DFT results

r2SCAN meta-GGA run on N dangling bond (backed by two Si) with added H near the interface of nitrided SiO2 on Si(001), 2.0 Å into the a-SiO2 from interface 2 (remark: one site in one model; this method missed its lab check) finished: r(N-H) at charge 0 = 1.013 Å, harmonic wavenumber of the N-H stretching vibration for charge state 0 = 3540 cm^-1, anharmonic nitrogen-hydrogen stretching wavenumber, charge 0 = 3396 cm^-1, harmonic N-D stretch wavenumber at charge state 0 = 2587 cm^-1, anharmonic N-D stretching frequency, charge state 0 = 2509 cm^-1
r2SCAN meta-GGA run on a Si dangling bond (backed by three O) with added NH2 near the interface of SiO2 on the polar faces of 4H-SiC, 4.6 Å into the amorphous SiO2 from interface 1, the Si face, (0001), of 4H-SiC against SiO2 (remark: one site in one model; this method missed its lab check) finished: r(N-H) at charge 0 = 1.006 Å, harmonic wavenumber of the N-H stretching vibration for charge state 0 = 3633 cm^-1, anharmonic nitrogen-hydrogen stretching wavenumber, charge 0 = 3494 cm^-1, harmonic N-D stretch wavenumber at charge state 0 = 2654 cm^-1, anharmonic N-D stretching frequency, charge state 0 = 2580 cm^-1
r2SCAN meta-GGA run on vacant O site with NH introduced, near the interface of amorphous HfO2 on amorphous In2O3, 1.3 Å into the a-In2O3 from interface 1 (remark: one site in one model; the passivant doesn't stay bonded at the defect; this method missed its lab check) finished: r(N-H) at charge +4 = 1.019 Å, harmonic wavenumber of the N-H stretching vibration for charge state +4 = 3321 cm^-1, anharmonic nitrogen-hydrogen stretching wavenumber, charge +4 = 3122 cm^-1, harmonic N-D stretch wavenumber at charge state +4 = 2427 cm^-1, anharmonic N-D stretching frequency, charge state +4 = 2320 cm^-1